Simulation summary

At the r²SCAN level, Cu₃Al(001) (Pmmn, orthorhombic) (slab thickness = 13.7 Å) shows a density of states N(E) averaged over approximately EF ± 0.2 eV of 0.291 states/eV per atom.

At the PW91 level, Pb3Sn (P63/mmc) shows a density of states N(E) averaged over approximately EF ± 0.2 eV of 0.493 states/eV per atom.

At the r²SCAN level, NaAlSi (P4/nmm) shows a density of states N(E) averaged over approximately EF ± 0.2 eV of 0.086 states/eV per atom.

At the GGA-PBE level, the (010) surface of TiAl2 (Cmmm) (12.2 Å film) shows a density of states N(E) averaged over approximately EF ± 0.2 eV of 0.479 states/eV per atom.

According to GGA-PBE, Al₂Pd₃ (I4/mmm, tetragonal) has a density of states N(E) averaged over approximately EF ± 0.2 eV of 0.333 states/eV per atom.

According to r²SCAN, YGe₃(001) (Cmcm, orthorhombic) (slab thickness = 9.7 Å) (remark: doubtful) has a density of states N(E) averaged over approximately EF ± 0.2 eV of 0.483 states/eV per atom.

According to GGA-PBE, B2 MgY(110) (slab thickness = 10.8 Å) has a density of states N(E) averaged over approximately EF ± 0.2 eV of 1.344 states/eV per atom.

According to r²SCAN, ScAgGe(101̄0) (P6̄2m, hexagonal) (slab thickness = 3.9 Å) has a density of states N(E) averaged over approximately EF ± 0.2 eV of 0.877 states/eV per atom.

According to vdW-DF-C09, FeMoSi₂ (P2₁, monoclinic) has a density of states N(E) averaged over approximately EF ± 0.2 eV of 0.786 states/eV per atom, a spin polarization near EF of 3.48 % and a maximum spin magnetic moment on a single atom of 0.263 μB.

At the RPBE level, CuPt-ordered Ga₂AsSb (remark: doubtful) shows a density of states N(E) averaged over approximately EF ± 0.2 eV of 0.025 states/eV per atom.

At the rVV10 level, a two-dimensional crystal of InGaNSb (Cm, monoclinic) (1-layer-thick film) (remark: doubtful) shows a density of states N(E) averaged over approximately EF ± 0.2 eV of 0.211 states/eV per atom.

According to PW91, a (110) thin film of LaCu₂In (around 7 angstroms thick, outermost indium swapped out for palladium) has a density of states N(E) averaged over approximately EF ± 0.2 eV of 0.464 states/eV per atom.

At the GGA-PBE level, NiZnInSb(112̄0) (P3m1, trigonal) (slab thickness = 8.5 Å) shows a density of states N(E) averaged over approximately EF ± 0.2 eV of 0.632 states/eV per atom.

According to MS2, BaSn(100) (Cmcm, orthorhombic) (slab thickness = 8.1 Å) has a density of states N(E) averaged over approximately EF ± 0.2 eV of 1.089 states/eV per atom.

According to GGA-PBEsol, Hf3C2N (Immm) has a density of states N(E) averaged over approximately EF ± 0.2 eV of 0.177 states/eV per atom.

According to GGA-PBE, rocksalt NbC(001) (slab thickness = 11.2 Å) has a density of states N(E) averaged over approximately EF ± 0.2 eV of 0.371 states/eV per atom.